interstitial H near the interface of monoclinic HfO2(001) on amorphous SiO2, 6.3 Å into the amorphous SiO2 from interface 1, bonded to 1 O at charge +1, bonded to 1 Si at charge -1
functional: HSE
remark: one site in one model; a metastable level; this method missed its lab check
(+1/0) charge transition level above the VBM of monoclinic HfO2: 4.57 eV
E_CBM(monoclinic HfO2) − ε(+1/0): 1.11 eV
(+1/0) charge transition level above the a-SiO2 VBM: 5.13 eV
trap depth below the conduction band of amorphous SiO2, +1/0 transition: 2.34 eV